PW6B95-D3(BJ)//ωB97X-D3(BJ) gives the gas-phase reaction Hf(CH3O)3Cp + Si(O)(OSiH3)2 → Hf(OSi(OSiH3)2(cyclo[CHCHCHCHCH]))(CH3O)3 (second reactant: a molecular model of a silanone, which is an Si=O; surface modeled: silica) (remark: not checked against measurements) a H(products) − H(reactants) at 298 K of -243.8 kJ/mol.
a mean-field microkinetic model on rev-vdW-DF2 (worse than guessing on published processes) gives thermal ALD of MoSi2 on Si-terminated tetragonal MoSi2(112) from MoF5, then SiCl4, then H2 (doses: 10 Pa for 2 s then 100 Pa for 10 s then 100 Pa for 10 s, with 5 s purges) (remark: this model missed its lab check; growth from the precursor alone may be false; saturation is unsure, as dense layers rebuild the surface; by-products leave only because the model's crowding weakens their binding; unlimited, CVD-like growth from an endless supply of gas, off the film's composition) a net growth per cycle (GPC) of Mo at 200 °C of 2000 atoms/nm², a net growth per cycle (GPC) of Si at 200 °C of 0.00 atoms/nm², a net growth per cycle (GPC) of Mo at 300 °C of 660 atoms/nm², a net growth per cycle (GPC) of Si at 300 °C of 0.00 atoms/nm², a net growth per cycle (GPC) of Mo at 400 °C of 58 atoms/nm² and a net growth per cycle (GPC) of Si at 400 °C of 0.00 atoms/nm².
transition-state theory on r²SCAN+rVV10 predicts that the reaction O-H* + MoCl5 → O-MoCl4* + HCl at a full inhibitor layer of trimethoxy(propyl)silane (bound by Si(nPr)(OMe)3 + H* → SiC5H13O2* + CH4O; 2.0 per nm²), less one molecule per cell, on amorphous TiO2 film surface with an areal OH density of 4.1/nm² (10 Pa gas pressure, 1.46 nm² cell) (remark: not checked against measurements; one patch of a glass that a learned potential made; with estimated vibrations) has a base-10 logarithm of the per-site net rate in s⁻¹ at 250 °C, assuming no competing reactions of 2.3, a base-10 logarithm of the per-site net rate in s⁻¹ at 400 °C, assuming no competing reactions of 2.0 and a base-10 logarithm of the per-site net rate in s⁻¹ at 550 °C, assuming no competing reactions of 1.5.
B2GP-PLYP-D3(BJ)//ωB97X-D3(BJ) predicts that gaseous RhCl⁻ (doublet, anion of: rhodium monochloride) has an electronic energy difference E(quartet) − E(doublet) of 0.00 eV.